First-principles data

r2SCAN molecular dynamics predicts that the recoil ejection of SH from the surface of monolayer of MoS2, then modified (added H: 1.4 per nm²) (kick along the outward normal to the group SH as a whole, which has 3 S-Mo bonds to the surface and whose S lies 1.06 Å below the highest atom, 1.40 nm² cell at 0 K, one trajectory after a recoil of 3.371 eV) has a pull-back force on SH at 13.64 fs of 2.20 eV/Å, a pull-back force on SH at 26.84 fs of 1.69 eV/Å, a pull-back force on SH at 46.64 fs of 1.12 eV/Å, a pull-back force on SH at 71.46 fs of 0.59 eV/Å and a pull-back force on SH at 106.66 fs of 0.25 eV/Å.